the reaction HCHO* → HCO* + H* on Ru(0001) precovered with 1.9 chd per nm² (1.59 nm² cell, chd: 1,3-cyclohexadiene) was studied in rev-vdW-DF2 (remark: not checked against measurements; an adsorbed state may be short-lived), where its reaction energy at infinite separation of the adsorbed species equals -0.35 eV.

Within PBE0-D3(BJ) on r2SCAN+rVV10 geometries, the reaction Ge-Se + H2 → Ge-H + H-Se of one molecule with one Ge-Se bond in amorphous GeSe network (minimum over the sampled bonds of this type) (remark: the same calculation in r2SCAN+rVV10 missed its lab check on reaction energies; a learned potential made the glass) is found to have a reaction energy ΔE referenced to the isolated molecule and the bare glass, negative if favorable of 0.05 eV.

Within RPBE//rev-vdW-DF2, the reaction Ni(CH2CHCH2)(Cp)* → Ni(Cp)* + CH2CHCH2* on Al-terminated Ni2Al3(10-11) (remark: this method puts whole depositions too far uphill) is found to have a reaction energy at infinite separation of the adsorbed species of -3.10 eV.

Within rev-vdW-DF2, the decomposition of surface-bound C2H2 to 2 surface-bound CH fragments on the Ir(100) facet (remark: not checked against measurements) is found to have a reaction energy at infinite separation of the adsorbed species of -0.46 eV.

Within r2SCAN+rVV10//rev-vdW-DF2, the reaction cyclo[CH2CH2CH2CHCH]* → cyclo[CH2CH2CHCHCH]* + H* on Al-terminated D023-ZrAl3(110) (remark: not checked against measurements) is found to have a reaction energy at infinite separation of the adsorbed species of 0.11 eV.

the reaction SiCl3CH2CHCH2* → CH2CHCH2* + SiCl3* on Ni/Si-terminated NiSi(010) (axes b < a < c) was studied in optB88-vdW//rev-vdW-DF2 (remark: not checked against measurements), where its reaction energy at infinite separation of the adsorbed species equals -0.16 eV.

the reaction AlH(CH3)2I* → AlH(CH3)2* + I* on Al/Cu-terminated η2-CuAl(001) (axes b < c < a) was studied in optB88-vdW//rev-vdW-DF2 (remark: this method puts whole depositions too far uphill), where its reaction energy at infinite separation of the adsorbed species equals -0.14 eV.

Within rev-vdW-DF2, the reaction MoH2Cp2* + O* → MoH2(Cp)* + cyclo[CH(O)CHCHCHCH]* on Mo(111) (remark: this method puts whole depositions too far uphill; an adsorbate's ring lies on the surface, and has nearly left its metal) is found to have a reaction energy at infinite separation of the adsorbed species of 0.90 eV.

Within HSE06-D3(BJ)//r2SCAN+rVV10, the reaction Si2Cl6 → SiCl3* + SiCl3* (dissociative adsorption; SiCl3 = trichlorosilyl) on bare GaN(10-10) (simulation cell of area 0.99 nm²) (remark: not checked against measurements) is found to have a reaction energy relative to the separated reactants of -3.44 eV.

the cleavage of CH3CHCH2N(CH3)CH3* into CH3N(CH3)CH2CHCH2* and H* on the Al/Cu-terminated (101) surface of θ-phase CuAl2 was studied in rev-vdW-DF2 (remark: not checked against measurements), where its reaction energy at infinite separation of the adsorbed species equals 0.26 eV.

Within r2SCAN+rVV10, the reaction Zn-O + NH3 → Zn-NH2 + H-O of one molecule with one Zn-O bond in amorphous ZnSnO3 network (at one 1.92 Å bond chosen for a low-energy saddle point, where the Zn under attack has 4 O neighbours and the leaving O has 2 Zn and 1 Sn, its other bonds lying at 123° and 125° to this one) (remark: this method missed its lab check on reaction energies; a learned potential made the glass; other bonds change too; the search is unsure in glasses with a metal; the attacked bond doesn't fully break) is found to have a reaction energy ΔE referenced to the isolated molecule and the bare glass, negative if favorable of 0.73 eV.

Within rev-vdW-DF2//r2SCAN+rVV10, the reaction O-H* + O-Ni(acac)* → (O)2Ni* + Hacac (later ligand exchange; following O-H* + Ni(acac)2 → O-Ni(acac)* + Hacac; the grafted Ni is bonded to one O, one OH and one Si of the surface) on amorphous SiO2 with 4.1 OH per nm² (1.45 nm² cell) (remark: not checked against measurements; a second program differs on some of this step's energies; a structure isn't fully relaxed; its electronic state is in doubt; one patch of a glass that a learned potential made) is found to have a reaction energy ΔE_r to the isolated products of 3.00 eV and an energy cost of desorbing the gaseous product from the surface of 2.29 eV.

Within RPBE//r2SCAN+rVV10, the reaction SnCl2(g) → SnCl2* (addition to dangling bonds; the Sn atom bridges the two sites) at neighbouring atoms of two dimers in one row (bare Ge and bare Ge) on clean Ge(001) 2×1 (surface supercell of 2.56 nm²) (remark: not checked against measurements; other bonds change too) is found to have a reaction energy relative to the separated reactants of -0.93 eV.

Within r2SCAN+rVV10//rev-vdW-DF2, the reaction Rh(hfac)(CO)2* + H* → Rh(CO)2* + Hhfac* on Rh(211) (Hhfac: hexafluoroacetylacetone (enol), hfac: hexafluoroacetylacetonate) (remark: this method puts whole depositions too far uphill; the slab's lower magnetic state isn't used) is found to have a reaction energy at infinite separation of the adsorbed species of -0.34 eV.

Within PBE0-D3(BJ) on r2SCAN+rVV10 geometries, the reaction Hf-O + HBr → Hf-Br + H-O of one molecule with one Hf-O bond in amorphous Hf2Si2O5N2 (at one 2.09 Å bond picked as typical, with the attacked Hf bonded to 5 O and 2 N, and the leaving O to 3 Hf at angles of 99° and 132° to the bond) (remark: the same calculation in r2SCAN+rVV10 missed its lab check on reaction energies; a learned potential made the glass; other bonds change too; the search is unsure in glasses with a metal; the molecule splits at another bond first; the attacked bond doesn't fully break) is found to have a reaction energy ΔE referenced to the isolated molecule and the bare glass, negative if favorable of 1.46 eV.

Within rev-vdW-DF2//r2SCAN+rVV10, the etch step (*Si)GeF3 + *Ge-F → *Si + *Ge + GeF4(g) (GeF4 leaving, with a neighbour's F; once the site has reacted with 2 F2) on dimerized Si0.5Ge0.5(100)-(2×1) with all dimer atoms singly capped by fluorine (at the Ge that starts bonded to F at 1.70, F at 1.76, F at 1.76, F at 2.27 and Si at 2.37 Å, whose 2.37 Å bond breaks, 1.22 nm² cell) (remark: r2SCAN+rVV10 missed its lab check on desorption; may include the relief of strain in an etched pit; one random arrangement of the alloy) is found to have an energy of reaction to form the isolated products of 1.29 eV and an energy required to desorb the volatile reaction product of 0.40 eV.